Simulation summary

## Sr2Pd3Ag (P63/mmc)
isotropic Eliashberg theory in PBEsol results
isotropic Eliashberg T_c: 0.0 K

## CsTlC4O4 (I-4m2)
DFT (r2SCAN) results
theoretical density: 3.98 g/cm3
E_coh per atom: 5.29 eV/atom